| Crystal | Case | Method | Remark | Result |
|---|---|---|---|---|
| gas-phase reaction WOCl4 → WCl4 + O | - | a collision-limit estimate on r2SCAN-D4//PBE0-D3(BJ) with Lindemann falloff | not checked against measurements | log10 of the upper-bound rate coefficient in s⁻¹ (300 °C, 100 Pa N2 buffer gas) -37.7 |
| Ga2O3 glass | one H2 molecule, closest guest–host pair H···O at 1.72 Å, in one cell's bottleneck, bounded by a ring of 5 Ga plus 5 O and centred 1.83 Å from the nearest atom of the glass without the guest | r2SCAN+rVV10 | not checked against measurements; a learned potential made the glass; bonds of the glass change; for the intact gas, which may also react with the glass | permeation energy barrier ΔE_perm (top of the easiest pathway through the glass, with the free gas as zero) 1.63 eV; energy barrier for diffusion along the easiest path through the glass (highest point minus lowest-energy site) 1.40 eV; zero-point energy correction to the permeation barrier 0.21 eV |
| elementary step CCCC* → CCC* + C* on CoAl(110) with mixed Al/Co termination | - | r2SCAN+rVV10//rev-vdW-DF2 | the same calculation in rev-vdW-DF2 missed its lab check; the slab's lower magnetic state isn't used | activation energy from the adsorbed reactant 1.57 eV |
| I-substituted IrSi(011) (Si-terminated, one Si → I, site depth 1.5 Å) | indices refer to a cell with b < a < c | rev-vdW-DF2 | this method missed its lab check on pure metals; a whole plane shifted sideways, so it may depend on the slab's size; metastable, as the impurity lies over 1 eV lower away from the site | substitution energy of I for Si (I referenced to gas-phase HI minus ½ H2, Si to solid Si) 3.34 eV |
| Si(111), with one H on each top Si atom | etch step (*Si)GeH(OH)2 + HF(g) + H2O(g) → *SiH + GeHF(OH)2(g) + H2O(g) (HF breaking the last Ge-Si back bond, with H2O as the proton's relay), 1.15 nm² cell | r2SCAN+rVV10 | this method missed its lab check on barriers | activation energy E_a with respect to the adsorbed reactant state 2.03 eV; saddle-point energy relative to the separated-reactant asymptote 0.83 eV; reverse barrier from the adsorbed products 1.79 eV; largest forward energy span between any two states of the reaction profile, including desorption 2.03 eV |
| 4H-carborundum | F(C)-Ga(Si) pair, 4H polytype, charge state 0, point group Cs | DFT-r2SCAN | - | bond length r(F–Si) in the defect centre 1.650 angstrom; net integrated spin magnetization 0 Bohr magnetons |
| clean (111) facet of Cu | reaction RuO4 → RuO3* + O* at a full inhibitor layer of benzotriazole (bound by benzotriazole → C6H4N3* + ½ H2; 4.7 per nm²), surface cell area 1.48 nm² | r2SCAN+rVV10 | the inhibitors move aside, over an unknown barrier | transition-state Bader charge of the reacting Ru atom 1.57 e; transition-state Bader charge of the reacting O atom -1.01 e |
| dissociation of CF3CH2CHF2 into CHF2CH2CF2 and F in the gas phase | parent molecule: 1,1,1,3,3-pentafluoropropane | CCSD(T)//ωB97X-D3(BJ) | not checked against measurements | 0 K bond dissociation energy 5.40 eV |
| freestanding (101)-oriented tetragonal HfO2 (P42/nmc) thin film with a thickness of 6 cation layers | indexed on a 3.6 × 3.6 × 5.2 Å cell, bare, doped with 1 Al for Hf and 1 F for O per 45 Å² cell, dopants in the outermost cation layer | one-shot HSE06 on r2SCAN+rVV10 orbitals and geometries | the same calculation in r2SCAN+rVV10 missed its lab check; the doped film is only metastable; the doped film is only metastable with the dopants in the middle | segregation energy relative to the film center (negative = favorable) -1.157 eV per Al |
| amorphous In-Ga mixed oxide with a molar In-to-Ga ratio of 1:1 | O atom (neighbours Ga at 2.02 Å (which has 5 O), In at 2.17 Å (5 O), In at 2.19 Å (6 O), Ga at 2.27 Å (4 O); 2.37 Å from the defect) at an O vacancy (charge 0; the missing O was bonded to 3 In and 1 Ga; nearest metals Ga at 1.8 Å, In at 1.8 Å, In at 2.2 Å, In at 2.5 Å and Ga at 3.3 Å), spectral broadening 1 eV, measured ZnO peak used as the energy calibration standard | r2SCAN with half a core hole | such values missed their lab check; a learned potential made the glass | O K-edge absorption onset at a cross section of 0.25 Mb 530.80 eV; O K-edge absorption centroid position in the 528–548 eV window 538.25 eV; X-ray absorption peak energy E_p (O K edge, 1st of 2 peaks) 534.3 eV; photon energy of O K-edge absorption peak 2 of 2 538.2 eV |
| cyclo[C(CH2CH3)CH2CH2CH2CH2CH]_ads → cyclo[C(CH2CH3)CH2CH2CH2CHCH]_ads + H_ads at the molybdenum (111) surface | - | RPBE//rev-vdW-DF2 | - | apparent activation energy relative to the gas-phase reactant 0.52 eV |
| polar orthorhombic ZrO2 (space group 29) with a cation-site Te fraction of 6.25% | stress-free boundary conditions, one quasirandom Zr30Te2O64 simulation cell, whole-cell polarization switching that swaps polar and spacer layers | DFT-PBEsol | the same calculation in r2SCAN+rVV10 missed its lab check; the saddle didn't fully converge; another path to the same state is lower; real films switch at far lower fields | intrinsic coercive field from max. dE/dP along the path, forward switching 15.9 MV/cm; theoretical intrinsic coercivity from the steepest slope of the polarization-reversal path, backward 16.0 MV/cm |
| single-silanol-terminated (101) surface of α-cristobalite SiO2 with a hydroxyl density of 4.9 nm⁻² | etch step (*O)2Si(OH)2 + H2O(g) + NH3(g) → (*O)Si(OH)3 + *OH + NH3(g) (H2O breaking the Si-O back bond, with NH3 as the proton's relay; once the site has reacted with 1 H2O), cell area 1.63 nm² | HSE06-D3(BJ)//r2SCAN+rVV10 with a CCSD(T) cluster correction | not checked against measurements; a better way to the gas may need less | energy required to desorb the volatile reaction product 0.66 eV |
| amorphous InGaZnO4 of low density (5.24 g/cm³) | In atom (bonded to 5 O at 2.06 to 2.29 Å), defect-free, quenched sample 6 | LAK on r2SCAN geometries | such values missed their lab check, which had only other elements; a learned potential made the glass; the sign means little, as η is near 1 | ¹¹⁵In quadrupolar coupling constant C_Q -167 MHz |
| α-Al2O3 (surface orientation (0001), no adsorbates) | ordered monolayer of the phosphonic acid C12H11O3P (R-PO(OH)2 → RPO3H* + H*, R = biphenyl-4-yl, H* on a surface anion), 3.41 molecules/nm², 2 per cell | rev-vdW-DF2 | not checked against measurements; protons moved, so the layer isn't quite the equation's product; includes a rearrangement of the surface | ΔE_rxn per molecule (vs uncoated surface + gas, negative if favourable) -4.09 eV; areal reaction energy ΔE/A (uncoated surface and gas as reference, ΔE < 0 favorable) -13.9 eV/nm² |
| Ru(0001)-(2×2) with 0.25 ML of O in hcp sites | Si atom (bonded to 3 Cl and Si, and to O and Ru of the surface) of intact adsorbed Si2Cl6, adsorbed at a surface density of 0.99 × 10¹⁴ per cm² | r2SCAN on r2SCAN+rVV10 geometries | at best metastable, as a reacted form is lower | Si Bader charge (ground state) 2.12 e; final-state Bader charge of Si, including the core-hole charge 1.31 e; Bader electrons gained by the adsorbate upon core-hole creation (overestimates the charge transfer) 1.06 |
| one F atom replacing one O atom in amorphous In-Ga-Zn oxide (In:Ga:Zn atomic ratio 4:2:3) | first shell of the O site before the defect is introduced: Ga at 1.85 Å, In at 2.09 and 2.14 Å | DFT-HSE06 | a learned potential made the glass; not checked against measurements; one site in one model | reaction energy for filling the oxygen vacancy with ½F2 (charge state 0 → +1, Fermi level at the CBM, negative if favorable) -4.61 eV; reaction energy for filling the oxygen vacancy with ½F2 (charge state +2 → +1, Fermi level at the CBM, negative if favorable) -4.51 eV |
| asymmetric 27.8° grain boundary (2 -8 7)/(-10 4 1) (Σ13) in CsCl-type IrAl | - | DFT-r2SCAN | - | excess volume per unit area 0.54 angstrom; minimum Al–Al separation 2.58 angstrom; nearest-neighbor Al-Ir distance (shortest) 2.39 angstrom; minimum Ir–Ir separation 2.53 angstrom |
| gaseous NiBr2 | name: nickel dibromide | B2GP-PLYP-D3(BJ)//ωB97X-D3(BJ) | not checked against measurements; a ground state's spin is unsure | ionization energy (adiabatic, cation rearranged) 10.65 eV |
| H interstitial in amorphous In-Zn-O (In:Zn = 1:1) | hydroxyl form, q = -1, O bound to Zn/In at 1.93/2.14 Å, next-closest O to H 1.65 Å away | DFT-r2SCAN | a learned potential made the glass; this method's wavenumbers just missed their lab check | ω(O-H), harmonic stretch 2987 cm-1; bond length d(O-H) 1.001 angstrom; q_Bader(H) 0.63 e |
| gas-phase reaction Zr(NMe2)3(NiPr2) → Zr(NHiPr)(NMe2)3 + propene | - | ωB97M(2)//PBE0-D3(BJ) | not checked against measurements | ΔH_rxn at 298 K 77.7 kJ/mol |
| one N atom replacing one O atom in amorphous In-Ga-Zn oxide (In:Ga:Zn atomic ratio 5:1:6) | where the removed O had bonds to Zn (1.99 and 2.12 Å) and In (2.05 and 2.31 Å) | HSE06 (relaxed in HSE06) | a learned potential made the glass; not checked against measurements, and a related check on crystals missed; the RPA puts such levels lower in energy; one site in one model | transition level ε(+/−) measured down from the CBM 0.62 eV |
| SiMe3(NMe2) adsorbed on fluorinated monoclinic HfO2(001), with 7.6 bridging F per nm² | adsorbed without dissociation, 0.95/nm² | r2SCAN+rVV10 | one of several forms of this termination; the surface is metastable, as it has a lower form | adsorbate charge state from Bader charge analysis (net charge, electron gain negative) 0.13 e; adsorbate-induced shift of the vacuum level -0.97 eV |
| unimolecular decomposition PtO(OH)⁻ → O⁻ + Pt(OH) in vacuum | - | ωB97M-V//ωB97X-D3(BJ) | not checked against measurements; unsure, as CCSD(T) disagrees | fragmentation energy at 0 K 5.52 eV |